Computed values

Within r2SCAN+rVV10, MgCdZn2Te4 (space group I-4) (temperature: 300) is found to have a lattice thermal conductivity in its best direction at 300 K by the Boltzmann equation in r2SCAN of 6.87 W/(m K), a mean lattice thermal conductivity with one isotope of each element at 300 K by the Boltzmann equation in r2SCAN of 6.90 W/(m K), a share of the heat-carrying phonons' scattering that is by four-phonon collisions at 300 K by the Boltzmann equation in r2SCAN of 19.4 %, a free path beyond which half of the heat is carried at 300 K by the Boltzmann equation in r2SCAN of 230.2 nm, a lattice thermal conductivity along a at 300 K by the Boltzmann equation in r2SCAN of 6.87 W/(m K) and a lattice thermal conductivity along b at 300 K by the Boltzmann equation in r2SCAN of 6.87 W/(m K). Cu<sub>8</sub>BaP<sub>4</sub> (space group I4/m) was studied in DFT (r2SCAN), where its density equals 6.48 g/cm³, its energy above competing phases equals -33 meV/atom, its cohesive energy equals 3.95 eV/atom and its states at Fermi level equals 0.29 per eV per atom. Nb<sub>4</sub>H<sub>3</sub>Se<sub>2</sub>S<sub>6</sub> (space group P6<sub>3</sub>/mmc) was studied in r2SCAN+rVV10, where its formation energy equals -1.02 eV/atom. Within r2SCAN+U, MnSnP<sub>2</sub>O<sub>8</sub> (space group P2<sub>1</sub>/m) is found to have a density of 4.07 g/cm³ and an energy above competing phases of 32 meV/atom. Within r2SCAN+rVV10, ZnHg<sub>2</sub>Te<sub>3</sub> (space group Cc) is found to have a formation energy of -0.28 eV/atom. The (0001) surface of Ca5CuPb3 (space group P63/mcm) was studied in DFT (r2SCAN), where its surface energy equals 0.62 J/m2. Within AMSET without the carriers' screening of phonons (r2SCAN's bands fitted to HSE06's, with spin-orbit coupling), Cd<sub>2</sub>CaSe<sub>3</sub> (space group Imm2) is found to have a share of polar phonons in the pure crystal's scattering of holes at 600 K of 92 %, a ratio of the best axis's peak power factor with holes at 600 K by AMSET to the worst axis's at that doping of 3.0, a peak power factor with holes at 600 K by AMSET along the best axis of 9.0 μW/(cm K²), a conductivity with 10¹⁹ holes per cm³ at 600 K by AMSET of 4 S/cm and a mobility with 10¹⁹ holes per cm³ at 600 K by AMSET of 3 cm²/(V s). Within DFT (r2SCAN), PtNi<sub>8</sub>Ca<sub>3</sub> (space group R-3m) is found to have a volume of 14.6 Å³/atom. Within DFT (r2SCAN), Ti<sub>2</sub>In<sub>2</sub>O<sub>7</sub> (space group Pnma) is found to have a density of 5.90 g/cm³, an energy above competing phases of 71 meV/atom and a cohesive energy of 5.68 eV/atom. Within r2SCAN+rVV10, a (110) slab of TlGaTe<sub>2</sub> (thallium gallium telluride) (space group I4/mcm) is found to have an ionization energy of 4.50 eV. Within DFT (r2SCAN), ordered Mg<sub>0.8</sub>Zn<sub>0.2</sub>O (space group C2/m) is found to have a volume of 9.3 Å³/atom. Mn6SmGe6 (space group P6/mmm, no. 191) was studied in DFT (r2SCAN) (remark: 4f moments left out), where its largest atomic moment equals 2.48 μB, its magnetisation equals 0.00 T, its size of the spin polarisation at Fermi level equals 0.00 % and its lead of parallel spins over the best other order equals -16 meV per magnetic atom.